DFT results

* orthorhombic barium indium niobate (Ba<sub>2</sub>InNbO<sub>6</sub>) in Amm2: revPBE (remark: doubtful) hole mass (harmonic mean over directions) 0.672 m_e
* cubic Ti<sub>5</sub>SiN<sub>8</sub> in F-43m, +1% (001) biaxial strain: GFN1-xTB (tight binding) volume 9.3 Å³ per atom
* Mg3CTe in Pm-3m, -2.4% biaxial strain in the (001) plane: SevenNet-l3i5 (machine-learned potential) volume 17.5 Å³ per atom
* monoclinic Pb<sub>3</sub>SnO<sub>4</sub> in Pm, +1% (001) biaxial strain: rev-vdW-DF2 energy relative to the unstrained cell 0.819 meV/atom, mean in-plane stress, positive in tension 0.904 GPa
* trigonal HgCd<sub>3</sub>S<sub>2</sub>Se<sub>2</sub> in P3m1, +2% (0001) biaxial strain: r²SCAN theoretical smallest direct gap 0.616 eV
* cubic platinum silicide (PtSi) in F-43m: r²SCAN density of states within about 0.2 eV of the Fermi level 0.389 states/eV per atom, mean Fermi velocity 9.948 10⁵ m/s, energy relative to the Pnma structure 265.4 meV/atom
* monoclinic Ta<sub>2</sub>VC<sub>3</sub> in C2/m, C2/m site ordering: PBEsol volume 10.3 Å³ per atom
* orthorhombic Bi<sub>2</sub>CoAlO<sub>6</sub> in Pmm2, -2.4% biaxial strain parallel to (001), zero out-of-plane strain: rev-vdW-DF2 (remark: not the ground state) magnetic moment 0.40 μB per atom